Computed values

Task: estimate the RPBE//r2SCAN+rVV10 result for the removal of one surface atom as TiBr4(g) on rearranged form of bare C54-TiSi2(001), after adsorbing 7.7 Br per nm² (1.57 nm² cell) (remark: not checked against measurements; a rebuilt layer, which a real surface needn't reach; an upper bound).
Answer: removal energy at the easiest site found, with any ligands taken from the surface -0.88 eV

Q: What does r2SCAN+rVV10 give for the removal of one surface atom as H2O(g) on initially clean Cu2O(111) with 2.4 adsorbed HBr molecules per nm² (A = 1.24 nm² per surface cell) (remark: not checked against measurements; a rebuilt layer, which a real surface needn't reach; an upper bound)?
A: The removal energy at the easiest site found, with any ligands taken from the surface is 1.17 eV.

Q: What does HSE06//r2SCAN+rVV10 give for the removal of one surface atom as SiCl4(g) on 4H-SiC(0001), with one H on each top Si atom, after replacing 6.1 H per nm² by Cl (0.98 nm² cell) (remark: not checked against measurements; an upper bound; on the hexagonally stacked one of this polytype's two terraces)?
A: The removal energy at the easiest site found, with any ligands taken from the surface is 8.38 eV.

Q: What does rev-vdW-DF2//r2SCAN+rVV10 give for the removal of one surface atom as AlBr3(g) on AlN(0001) having three Al–OH and one Al–H2O per four top-layer Al atoms, with 9.0 Al–OH per nm² then converted to Al–Br (A = 1.00 nm² per surface cell) (remark: not checked against measurements; a rebuilt layer, which a real surface needn't reach; an upper bound; the polar slab has an unscreened field; the starting surface has a lower form)?
A: The removal energy at the easiest site found, with any ligands taken from the surface is 2.71 eV.